Computed values

formula	space group	functional	formation enthalpy [eV atom⁻¹]	experimental value
LaRu2P2	I4/mmm	optB86b-vdW	-1.04	-
Ca8Si19O40F12	P1	r2SCAN meta-GGA	-3.29	-
Cs₃PtH₃	P4/mmm	r²SCAN+rVV10	-0.35	-
LiMgInTeO6	R3	HSE06 hybrid DFT	-1.75	-
scheelite-type LuVO4	I41/a	r²SCAN+rVV10	-3.29	-
Li2CeP2	P-3m1	r2SCAN meta-GGA	-1.15	-
HfTaSe₄	P2/m	optB86b-vdW	-1.04	-
CaSO₄	Cmcm	r2SCAN meta-GGA	-2.35	formation enthalpy = -1434.5 kJ/mol (anhydrite, 298 K)
SrCaBi	I4/mmm	r²SCAN+rVV10	-1.00	-
BaAu	Cmcm	r2SCAN meta-GGA	-0.79	-
HfN₆	P6₃/m	r2SCAN meta-GGA	-0.04	-
Lu3Ir	Pnma	r2SCAN meta-GGA	-0.66	-